Crystal & Space group & Case & Functional & Atomic volume [A^3/atom] \\
\hline
V0.25Ru0.75O2 & P42/mnm & random alloy & r²SCAN+U & 10 \\